First-principles data

We ran DFT-PBEsol on tetragonal ZnGa4 (space group P4/nbm) and found that its ΔH_f is 0.0 eV/atom.
We ran DFT-PBEsol on hexagonal Nb5P6 (space group P63/mcm) and found that its ΔH_f is -0.7 eV/atom.
When GeBi2P2I2 (space group R-3m) is calculated with r²SCAN+rVV10, the ΔH_f is -0.2 eV/atom.
We ran rVV10 on trigonal Sn3S4Se2 (space group P-3m1) and found that its ΔH_f is -0.4 eV/atom.
When GeZrO3 (space group P4mm) is calculated with DFT-PBE, the ΔH_f is -2.2 eV/atom.
When orthorhombic Zn3S2Se (space group C222) is calculated with PBE+D4, the ΔH_f is -0.7 eV/atom.
We ran DFT-PBE on orthorhombic HoCr2Al10 (space group Cmcm) and found that its ΔH_f is -0.2 eV/atom.
When PbGa2H2 (space group P-3m1) is calculated with LAK (remark: doubtful: it includes the strain energy of another functional's geometry), the ΔH_f is 0.2 eV/atom.
When hexagonal Ir6PtNi (space group P-6m2) is calculated with BLYP (remark: doubtful: it includes the strain energy of another functional's geometry), the ΔH_f is 0.2 eV/atom.
We ran DFT-PBEsol on tetragonal ZrNbO4 (space group P-4m2) (remark: doubtful: it includes the strain energy of another functional's geometry) and found that its ΔH_f is -2.9 eV/atom.
When Ba2SnPbO6 (space group P4/mmm) is calculated with MACE-MPA-0 (machine-learned potential), the ΔH_f is -2.1 eV/atom.
When rhombohedral GeBi2SeTe3 (space group R3m) is calculated with PET-MAD-S 1.6 (machine-learned potential) (remark: doubtful: it includes the strain energy of another functional's geometry), the ΔH_f is -0.2 eV/atom.
When rhombohedral NbMoCSi (space group R3m) is calculated with DFT (LDA) (remark: doubtful: it includes the strain energy of another functional's geometry), the ΔH_f is -0.3 eV/atom.
We ran PBE+D3(BJ) on hexagonal WAsBr (space group P-6m2) and found that its ΔH_f is 0.2 eV/atom.
We ran DFT (LDA) on rhombohedral TaW (space group R-3m) and found that its ΔH_f is 0.3 eV/atom.
When orthorhombic Fe5Co4Ni (space group Cmmm) is calculated with RPBE (remark: doubtful: it includes the strain energy of another functional's geometry), the ΔH_f is 0.0 eV/atom.
We ran DFT (LDA) on Ge2SSe (space group Amm2) and found that its ΔH_f is -0.3 eV/atom.
When trigonal V6PN2 (space group P312) is calculated with DFT (LDA), the ΔH_f is -0.9 eV/atom.
We ran PET-OMat-S (machine-learned potential) on IrPtSi2 (space group Pmm2) and found that its ΔH_f is -0.5 eV/atom.
When InCu7O4 (space group C2/m) is calculated with DFT-PBEsol (remark: doubtful), the ΔH_f is -0.4 eV/atom.
When tetragonal MoHfCN (space group I-4m2) is calculated with DFT (LDA) (remark: doubtful: it includes the strain energy of another functional's geometry), the ΔH_f is -0.9 eV/atom.
We ran DFT-PBE on hexagonal Ti3Mn3Sn2 (space group P-6m2) and found that its ΔH_f is -0.1 eV/atom.
We ran DFT-PBE on rhombohedral PtNi3Si4 (space group R3) (remark: doubtful: it includes the strain energy of another functional's geometry) and found that its ΔH_f is -0.3 eV/atom.
When Y2Sc3InN6 (space group Cm) is calculated with DFT-PBE, the ΔH_f is -1.4 eV/atom.